r2SCAN meta-GGA predicts that an O atom (bonded to 1 In and 2 Ga; 2.37 Å from the defect) at interstitial H (charge -1; as a hydroxyl; nearest metals Ga at 2.4 Å, Zn at 2.4 Å, Ga at 2.5 Å, Ga at 2.5 Å and In at 2.8 Å) in In-Ga-Zn oxide (amorphous, 1:4:1 metal atomic ratio) (remark: not checked against measurements; a learned potential made the glass; metals trap two of the electrons, and in HSE06 such forms are almost never as stable as charge +1; without the cell's charged background, about 0.2 eV higher per unit of positive charge; with the core hole its sign may differ) has an O 1s XPS binding energy shift (initial-state approximation) referenced to the mean of all O sites in the defect-free film of -0.47 eV and an O 1s binding energy shift in the initial-state approximation, relative to the same atom without the defect of -0.12 eV. r²SCAN+rVV10 on rev-vdW-DF2 geometries predicts that an ordered monolayer of C6H6O (R-OH → RO* + H*, R = phenyl, H* on a surface anion) on clean RuO2(110) surface (remark: this kind of calculation missed its lab check; r2SCAN+rVV10's magnetism here may be an artefact; at one density or more, without spin, though the layer may be magnetic) has a SAM packing density with the lowest energy per adsorbate (2.55 vs 3.4 vs 5.1) of 2.55 molecules/nm². rev-vdW-DF2 gives the reaction NiCp(NO)* → Ni(cyclo[CCHCHCHCH])(NO)* + H* on Ni-terminated δ-Ni2Si(100) (axes b < a < c) precovered with 5.7 CH3 per nm² (A = 1.05 nm²) (remark: this method missed its lab check on clean surfaces' barriers; the layer rearranges into a higher form than its reference, and a lower one may exist) an E_a from the adsorbed reactant of 1.43 eV and an energy of the activated complex relative to the reactant in the gas phase of -0.04 eV. r²SCAN+rVV10 gives the W(110)/w-Ga0.67Sc0.33N(0001)/W(110) capacitor in short circuit (8 cation planes thick, ordered alloy with zigzag chains of the rarer cation, bcc W strained to fit the film, single domain, at the interface that the polarization points toward) (remark: not checked against measurements; an interface reacted) an interlayer spacing between the last cation layer of the film and the first electrode layer of 2.54 Å, a first-layer buckling of the electrode of 0.46 Å, an electrode Bader charge (half nearest the interface) of -0.81 e/nm², a mean Bader charge on the outermost nitrogen atoms of the film of -1.65 e and a Δz_max of the film's N beyond its outermost cations of -0.25 Å. RPBE//rev-vdW-DF2 predicts that CCCHCHCO(ads) → CCHCHCC(ads) + O(ads) on the Ir(100) surface has an E_a from the adsorbed reactant of 1.07 eV. r²SCAN+rVV10 with HSE06 band edges predicts that a Zn_i center in triclinic ordered GeSe0.75S0.25 (P-1) (atomically ordered alloy, each species in equilibrium with its pure elemental phase) (remark: a lower state may be missing; not checked against measurements) has a formation energy with the Fermi level at midgap of 0.88 eV and a most stable charge state with the Fermi level at midgap of 0.00 e. optB88-vdW//rev-vdW-DF2 gives SiH2I2* → SiH2I* + I* on the Si-terminated NbSi2(10-12) surface with 3.9 N(CH3)2/nm² preadsorbed (A = 1.53 nm²) (remark: the same calculation in rev-vdW-DF2 missed its lab check on clean surfaces' barriers; the layer rearranges into a higher form than its reference, and a lower one may exist; only an estimate, as no saddle converged; it binds differently on the clean surface) a change in apparent activation energy relative to the clean surface, both measured from the gas phase of 1.81 eV. r²SCAN ΔSCF on r²SCAN+rVV10 geometries gives an O atom (in a molecule with no bond to the surface; bonded to H and S; donating an H bond to O) of intact adsorbed MeSO3H on dimerized Si(100) (2×1) fully covered by OH/H pairs, one per dimer, with the OH groups in line along one side of the row (adsorbed at a surface density of 0.85 × 10¹⁴ per cm²) (remark: its lab check passed, but had no case like this; the surface is metastable, as it has a lower form; at best metastable, as a reacted form is lower) an O 1s binding energy (referenced to the vacuum level of the adsorbate-free surface, calibrated to one measured line) of 538.18 eV. LAK on r²SCAN geometries gives an In atom (bonded to 6 O at 2.07 to 2.55 Å) in indium gallium oxide (amorphous, 2 In per 1 Ga) (quenched structure 7, no defects) (remark: such values missed their lab check, which had only other elements; a learned potential made the glass) a ¹¹⁵In nuclear quadrupole coupling constant (C_Q) of -279 MHz. DD-r²SCAN + one-dimensional multiphonon theory with HSE06 coupling gives Mg on Si's site next to interstitial H in β-Si3N4 (P63/m) (net spin 1 μB at charge 0 and 0 μB at charge -1, in a metastable form at charge 0) (remark: from an extrapolated curve; near or past the s-wave limit, so it only shows fast capture; such values missed their lab check badly, and real capture can be far faster) a hole-capture cross section of the -1 charge state at 300 K, direct multiphonon process of 1.8e-12 cm². HSE06 on r²SCAN geometries gives an O atom (bonded to 2 In and 1 Zn; 2.64 Å from the defect) at interstitial H (charge -1; as a hydroxyl; nearest metals Ga at 2.3 Å, Zn at 2.6 Å, Ga at 2.6 Å, In at 2.8 Å and In at 2.8 Å) in In-Ga-Zn oxide (amorphous, 2:1:3 metal atomic ratio) (remark: such values missed their lab check; a learned potential made the glass; metals trap two of the electrons, and in HSE06 such forms are almost never as stable as charge +1; includes a lasting rearrangement of the glass) a C_Q (e²qQ/h) of ¹⁷O of 6.47 MHz. r²SCAN+rVV10 gives the ligand transfer F* + Al(C2H5)3 → C2H5* + AlF(C2H5)2, which hands C2H5 to a top Al atom (originally bonded to 2 O and 2 F) on fluorinated α-Al2O3(0001) with 10.2×10¹⁴ F/cm² (cell area 1.37 nm²) (remark: this method missed its lab check on barriers; a higher saddle may lie on the way; the starting site has a lower form) an activation barrier relative to the adsorbed state of 0.14 eV, a TS energy relative to separated reactants of -1.40 eV and a reverse barrier from the adsorbed products of 0.37 eV.